{"compound": "Cu3V4Se8", "space_group": "Cm", "method": "r²SCAN", "mean Bader basin volume V_Bader of Cu [Å^3]": 14.5, "mean Bader basin volume V_Bader of V [Å^3]": 10.5, "mean Bader basin volume V_Bader of Se [Å^3]": 26.1}
{"compound": "zirconium trichloride", "space_group": "P6_3/mcm", "method": "r²SCAN+rVV10", "n(Zr 4d) per atom summed over filled states": 2.4, "normalized first moment of the occupied Zr 4d projected density of states about E_F [eV]": -4.80, "n(Cl 3p) per atom summed over filled states": 5.3, "normalized first moment of the occupied Cl 3p projected density of states about E_F [eV]": -5.72}
{"compound": "BaBiMgF7", "space_group": "P2_1/c", "method": "r²SCAN", "Pugh ratio (K/G)": 2.24, "compressional wave velocity [km s⁻¹]": 3.68, "shear-wave speed c_s [km s⁻¹]": 1.95, "Debye-averaged speed of sound [km s⁻¹]": 2.18, "Debye temperature (Θ_D) [K]": 265, "κ_L,min [W m⁻¹ K⁻¹]": 0.70}
{"compound": "Ca4InSnP2", "space_group": "Amm2", "method": "r²SCAN+rVV10", "first-neighbor distance r(Ca–P) [Å]": 2.77, "first-neighbor distance r(In–Sn) [Å]": 3.22}
{"compound": "CmH2Cl", "space_group": "P-3m1", "method": "r²SCAN+rVV10", "ΔE_hull [meV per atom]": 0.0, "E_coh per atom [eV atom⁻¹]": 3.86, "calculated density [g/cm^3]": 7.70, "net magnetisation [μB per formula unit]": 0.00, "formation energy with SOC [eV atom⁻¹]": -1.322}
{"compound": "Pd8CuP2", "space_group": "C2/m", "method": "r²SCAN", "interband imaginary permittivity ε″ at 0.5 eV": 75, "interband imaginary permittivity ε″ at 0.75 eV": 47, "interband imaginary permittivity ε″ at 1 eV": 35, "interband imaginary permittivity ε″ at 1.25 eV": 27, "interband imaginary permittivity ε″ at 1.5 eV": 24, "interband imaginary permittivity ε″ at 2 eV": 18}
{"compound": "SrGdCuSe3", "space_group": "Pnma", "method": "r²SCAN+rVV10", "EFG tensor eigenvalue V_zz for Sr [×10²¹ V/m²]": -1.94, "(V_xx − V_yy)/V_zz at the Sr site": 0.56, "size of the Sr NMR quadrupolar coupling C_Q [MHz]": 14.3, "highest Sr NQR frequency [MHz]": 2.32, "EFG tensor eigenvalue V_zz for Gd [×10²¹ V/m²]": -1.32, "(V_xx − V_yy)/V_zz at the Gd site": 0.46}
{"compound": "Ba2AgSn7", "space_group": "P-4m2", "method": "r²SCAN", "width of the photon-energy range with hyperbolic dispersion [eV]": 0.35, "average imaginary part of the interband relative permittivity (800–2500 nm)": 28}
{"compound": "K3Mg2PaO6", "space_group": "C2/m", "method": "r²SCAN", "electron density-of-states effective mass [m₀]": 23, "effective density of states at the conduction band edge at 300 K [cm^-3]": 2.9e+21, "energy separation to the next conduction band [eV]": 0.57, "hole mass [m₀]": 2.2, "valence-band density-of-states effective mass [m₀]": 3.2, "effective DOS N_v (T = 300 K) [cm^-3]": 1.4e+20}
{"compound": "MgCd2RuO6", "space_group": "P2_1/c", "method": "r²SCAN", "worst-axis ρ_0λ [×10⁻¹⁶ Ω m²]": 44.9, "current spin polarization [%]": 100}
{"compound": "Ir2Zn2B", "space_group": "Cmcm", "method": "r²SCAN", "modulus of rigidity (G) [GPa]": 83.6, "Young's modulus E [GPa]": 222, "Poisson ratio": 0.33, "calculated density [g/cm^3]": 13.8, "K [GPa]": 216, "A_U": 0.80}
{"compound": "perovskite LuGaO3", "method": "r²SCAN", "bulk modulus [GPa]": 208}
{"compound": "MgNb2Ir2", "space_group": "P4/mbm", "method": "r²SCAN", "average imaginary part of the interband relative permittivity (800–2500 nm)": 37}
{"compound": "AgMgInSe3", "space_group": "Cm", "method": "r²SCAN+rVV10", "ΔE_hull [meV per atom]": 26, "E_coh per atom [eV atom⁻¹]": 3.42, "calculated density [g/cm^3]": 4.94}
{"compound": "ZrV5P3", "space_group": "P2_1/m", "method": "r²SCAN", "n(Zr 4d) per atom summed over filled states": 3.2, "normalized first moment of the occupied Zr 4d projected density of states about E_F [eV]": -3.14, "n(V 3d) per atom summed over filled states": 4.1, "normalized first moment of the occupied V 3d projected density of states about E_F [eV]": -2.23, "n(P 3p) per atom summed over filled states": 3.8, "normalized first moment of the occupied P 3p projected density of states about E_F [eV]": -5.04}
{"compound": "Sc3AuN", "space_group": "C2/c", "method": "r²SCAN", "density of states at the Fermi level [per eV per atom]": 0.73}